one Ti adatom on strained Pt(111) (εxx = εyy = +1.5%); r2SCAN+rVV10 (remark: this method missed its lab check on metal adatoms; the slab's magnetism may be an artefact); adatom adsorption energy E_ads (gas-phase atom as zero, negative if bound) -6.709 eV
isolated Rh adatom on a 1T-PtS2 monolayer; HSE06+D3(BJ)//r2SCAN+rVV10 (remark: the same calculation in r2SCAN+rVV10 missed its lab check on metal adatoms); adatom adsorption energy E_ads (gas-phase atom as zero, negative if bound) -2.499 eV
a single Ru adatom on two layers of pseudomorphic Zn on Cu(100); r2SCAN+rVV10 (remark: this method missed its lab check on metal adatoms; a lower site may have been missed; the adatom is metastable, as it's lower once it enters or rearranges the surface; the adatom is partly embedded, or the surface buckles under it; the added element's arrangement is assumed); adatom adsorption energy E_ads (gas-phase atom as zero, negative if bound) -4.597 eV
single Sb adatom on one-layer MoTe2; HSE06+D3(BJ)//r2SCAN+rVV10 (remark: not checked against measurements); adatom adsorption energy E_ads (gas-phase atom as zero, negative if bound) -0.683 eV
one Ni adatom on strained Rh(111) (εxx = εyy = +3%); PBEsol (remark: the same calculation in r2SCAN+rVV10 missed its lab check on metal adatoms); adatom adsorption energy E_ads (gas-phase atom as zero, negative if bound) -4.415 eV
Ta adatom on graphene, biaxial tensile strain ε = 3%, single-adatom limit; rev-vdW-DF2 (remark: the same calculation in r2SCAN+rVV10 missed its lab check on metal adatoms; a closer site of lower spin may have been missed); adatom adsorption energy E_ads (gas-phase atom as zero, negative if bound) -2.022 eV
one N adatom on bare α-quartz SiO2(0001) with a siloxane-closed (Si–O–Si) termination; HSE06+D3(BJ)//r2SCAN+rVV10 (remark: not checked against measurements; the adatom is metastable, as it's lower once it enters or rearranges the surface); adatom adsorption energy E_ads (gas-phase atom as zero, negative if bound) -0.079 eV
one Al adatom on strained Au(111) (εxx = εyy = +3%); PBEsol (remark: the same calculation in r2SCAN+rVV10 missed its lab check on metal adatoms; the adatom is metastable, as it's lower once it enters or rearranges the surface); adatom adsorption energy E_ads (gas-phase atom as zero, negative if bound) -3.993 eV